formula, symmetry, functional, remark, mean separation ⟨d⟩ between iron and its 2 closest neighbors [Å]
VFe2C, "Pna21, No. 33", r2SCAN, doubtful, 2.039
Hf6FeCo2N6, "Fmmm, No. 69", r2SCAN, -, 1.984
Ba6FeCoC8, "P-1, No. 2", PBEsol, -, 1.845
Mn5FeC2, "Pmn21, No. 31", PBEsol, -, 1.930